DFT results

compound & symmetry & method & result \\
\hline
V3LaBa3O12 & Cm & r²SCAN + spin-orbit coupling & valence-band spin splitting Δv 0.00 meV; valence-band spin-splitting coefficient α 0.05 eV Å; conduction-band spin splitting 0.00 meV \\
CaCN2 & Pnma & DFT (r2SCAN) & electron effective mass along c 0.70 mₑ; me* along b 0.75 mₑ; a-axis electron effective mass 1.8 mₑ \\
AlZnPtRh & P4mm & DFT (r2SCAN) & hyperbolic window width 0.00 eV; interband ε2 averaged over 800–2500 nm 33 \\
Fe2Y2C3 & C2/m & DFT (r2SCAN) & Y 4d partial density of states at the Fermi level per eV per Y atom 0.39; Fe 3d partial density of states at the Fermi level per eV per Fe atom 0.81; C 2p partial density of states at the Fermi level per eV per C atom 0.19 \\
Ga2In5Zr4 & P2/m & DFT (r2SCAN) & bare plasma frequency ωpl 2.40 eV; RMS Fermi velocity 3.12 ×10⁵ m/s; figure of merit ρ0λ 30.0 ×10⁻¹⁶ Ω m²; ħω_p,min 1.65 eV; maximum plasma energy ħω_p 3.09 eV; best-axis ρλ 21.6 ×10⁻¹⁶ Ω m² \\
Rh5La2Sb2 & P4/mmm & DFT (r2SCAN) & atomic volume 20.3 Å^3/atom \\
CsPuAs2O8 & P-3 & r²SCAN+U & avg. Bader charge (Cs) 0.92 e; avg. Bader charge (Pu) 2.78 e; avg. Bader charge (As) 2.82 e; avg. Bader charge (O) -1.17 e \\
CaBaGeSe4 & P21/m & r²SCAN+rVV10 & atomic volume 28.4 Å^3/atom \\